First-principles data

Compound & Symmetry & System & Method & Remark & Result \\
\hline
ZrNbTa2Si2 & Amm2 & at 6 GPa & r2SCAN & - & density of electronic states g(E) within roughly 0.2 eV on either side of the Fermi level 0.629 states/eV per atom \\
InAl$_2$As$_2$Sb & P3m1, no. 156 & - & PET-OMat-S (machine-learned potential) & - & B$_0$ 54 GPa \\
LuScAuGa & F$\bar{4}$3m, no. 216 & - & PBEsol & - & atomic volume 19.9 Å3/atom \\
Fe$_3$N$_4$ & Fd$\bar{3}$m, no. 227 & - & PBEsol & - & formation energy per atom 0.03 eV atom⁻¹ \\
CdPSe3 & - & sheet & PBEsol & - & electron affinity (EA) 4.18 eV \\
MgCdZnO3 & P3m1 & - & PBE+D3(BJ) & doubtful: the gap is so narrow that the bands may be crossed or inverted & computed smallest valence-to-conduction band gap at the same k-point 0.116 eV \\
ordered Ta$_{0.5}$Nb$_{0.5}$P$_2$ & Cm, no. 8 & under uniaxial strain of +1.5% in the [100] direction & PBE & - & atomic volume 16.2 Å3/atom \\
MnZn$_5$O$_6$ & P3m1, no. 156 & - & PET-OMat-S (machine-learned potential) & - & B$_0$ 123 GPa \\